DFT results

Calculations on HfLiNi (I4mm) with PBEsol+DMFT yield a largest lasting magnetic moment of any d shell in the paramagnetic regime of 0.050 μB, a largest instantaneous d-shell magnetic moment of 1.035 μB and a quasiparticle mass enhancement of 1.096.

Calculations on rock-salt InSe (Fm-3m) (+3% uniaxial strain along [001]) with HSE06 yield a V/N of 25.3 A^3/atom.

With MS2, we obtain for Pb1 S1 Se1 Sr1 (P4/mmm) a V/N of 28.4 A^3/atom.

With HSE06, we obtain for Ge1 Hf1 Ta1 (I4/mmm) a density of states within about 0.4 eV of the Fermi energy of 0.352 states/eV per atom.